Sn2Pt6B (C2/m, monoclinic); r²SCAN; unscreened free-carrier plasma energy ħω_p: 3.97 eV; minimum principal-axis bare plasma energy ħω_p,min: 3.06 eV; fraction of incident sunlight absorbed by an opaque specimen: 42 %; luminous transmittance T_lum for a 10 nm thin film: 19 %; hyperbolic bandwidth: 0.00 eV; ⟨ε_2^inter⟩ (800–2500 nm): 36
L12 InPt3; r²SCAN; unscreened free-carrier plasma energy ħω_p: 4.97 eV; ħω of the lowest plasmon: 22.95 eV; fraction of incident sunlight absorbed by an opaque specimen: 38 %; luminous transmittance T_lum for a 10 nm thin film: 12 %; ⟨ε_2^inter⟩ (800–2500 nm): 27
Pd12ZrHf3 (P4/mmm, tetragonal); r²SCAN; unscreened free-carrier plasma energy ħω_p: 2.43 eV; minimum principal-axis bare plasma energy ħω_p,min: 2.23 eV; ħω of the lowest plasmon: 9.72 eV; fraction of incident sunlight absorbed by an opaque specimen: 46 %; luminous transmittance T_lum for a 10 nm thin film: 9 %; hyperbolic bandwidth: 0.00 eV
HfPt5Ge (P4/mmm); r²SCAN; unscreened free-carrier plasma energy ħω_p: 2.92 eV; minimum principal-axis bare plasma energy ħω_p,min: 2.84 eV; ħω of the lowest plasmon: 22.45 eV; fraction of incident sunlight absorbed by an opaque specimen: 44 %; luminous transmittance T_lum for a 10 nm thin film: 11 %; hyperbolic bandwidth: 0.00 eV
Ca2Pt3Al9 (Cmcm); r²SCAN; unscreened free-carrier plasma energy ħω_p: 3.12 eV; minimum principal-axis bare plasma energy ħω_p,min: 2.14 eV; ħω of the lowest plasmon: 16.72 eV; fraction of incident sunlight absorbed by an opaque specimen: 50 %; luminous transmittance T_lum for a 10 nm thin film: 16 %; hyperbolic bandwidth: 0.00 eV
La (P6/mmm, hexagonal); r²SCAN; unscreened free-carrier plasma energy ħω_p: 4.37 eV; minimum principal-axis bare plasma energy ħω_p,min: 3.80 eV; ħω of the lowest plasmon: 8.69 eV; localized surface plasmon resonance quality factor −ε_1/ε_2 at 633 nm: 0.60; fraction of incident sunlight absorbed by an opaque specimen: 28 %; luminous transmittance T_lum for a 10 nm thin film: 20 %
cobalt pentlandite (Co9S8); r²SCAN; unscreened free-carrier plasma energy ħω_p: 2.08 eV; ħω of the lowest plasmon: 4.56 eV; optical transparency window width ΔE above the plasmon: 0.00 eV; fraction of incident sunlight absorbed by an opaque specimen: 42 %; luminous transmittance T_lum for a 10 nm thin film: 15 %; ⟨ε_2^inter⟩ (800–2500 nm): 36
SrZrIr2Al (I-4m2); r²SCAN; unscreened free-carrier plasma energy ħω_p: 3.41 eV; minimum principal-axis bare plasma energy ħω_p,min: 3.22 eV; ħω of the lowest plasmon: 14.20 eV; fraction of incident sunlight absorbed by an opaque specimen: 49 %; luminous transmittance T_lum for a 10 nm thin film: 26 %; hyperbolic bandwidth: 0.00 eV